First-principles data

Crystal	Symmetry	Method	Result
HfNb3Mn8	Cm	DFT-r2SCAN	principal EFG component V_zz at the Hf site -5.98 ×10²¹ V/m²; asymmetry parameter η of the Hf EFG tensor 0.48; modulus of the hafnium nuclear quadrupole coupling e²Qq/h 487 MHz; max. NQR freq. (Hf) 102 MHz
ordered Sn1.5Ge0.5S3	P21/m, #11	r2SCAN+rVV10	principal EFG component V_zz at the Ge site -8.27 ×10²¹ V/m²; asymmetry parameter η of the Ge EFG tensor 0.64; modulus of the germanium nuclear quadrupole coupling e²Qq/h 39.2 MHz; max. NQR freq. (Ge) 6.31 MHz
CsCuZrTe2S	Cmcm	r2SCAN+rVV10	principal EFG component V_zz at the Te site 7.09 ×10²¹ V/m²; asymmetry parameter η of the Te EFG tensor 0.87; principal EFG component V_zz at the S site -3.50 ×10²¹ V/m²; asymmetry parameter η of the S EFG tensor 0.99; modulus of the sulfur nuclear quadrupole coupling e²Qq/h 5.87 MHz; max. NQR freq. (S) 3.38 MHz
K2N3I	P4/mbm, #127	DFT-r2SCAN	principal EFG component V_zz at the K site 0.22 ×10²¹ V/m²; asymmetry parameter η of the K EFG tensor 0.00; modulus of the potassium nuclear quadrupole coupling e²Qq/h 0.325 MHz; max. NQR freq. (K) 0.163 MHz; principal EFG component V_zz at the I site 2.38 ×10²¹ V/m²; asymmetry parameter η of the I EFG tensor 0.70
GaInZnSeS3	P1, #1	DFT-r2SCAN	principal EFG component V_zz at the Se site -19.3 ×10²¹ V/m²; asymmetry parameter η of the Se EFG tensor 0.41
RhK2Cl2F4	I4/mmm, #139	DFT-r2SCAN	principal EFG component V_zz at the Cl site 20.8 ×10²¹ V/m²; asymmetry parameter η of the Cl EFG tensor 0.00; modulus of the chlorine nuclear quadrupole coupling e²Qq/h 41.1 MHz; max. NQR freq. (Cl) 20.5 MHz; principal EFG component V_zz at the F site 15.6 ×10²¹ V/m²; asymmetry parameter η of the F EFG tensor 0.55
LaMgPd2Si2	P-3m1	DFT-r2SCAN	principal EFG component V_zz at the La site -2.21 ×10²¹ V/m²; asymmetry parameter η of the La EFG tensor 0.00; modulus of the lanthanum nuclear quadrupole coupling e²Qq/h 11.0 MHz; max. NQR freq. (La) 2.36 MHz; principal EFG component V_zz at the Mg site 0.81 ×10²¹ V/m²; asymmetry parameter η of the Mg EFG tensor 0.00
AuSbSe	Pca21, #29	r2SCAN+rVV10	principal EFG component V_zz at the Sb site 26.9 ×10²¹ V/m²; asymmetry parameter η of the Sb EFG tensor 0.47; modulus of the antimony nuclear quadrupole coupling e²Qq/h 353 MHz; max. NQR freq. (Sb) 102 MHz; principal EFG component V_zz at the Se site -15.6 ×10²¹ V/m²; asymmetry parameter η of the Se EFG tensor 0.63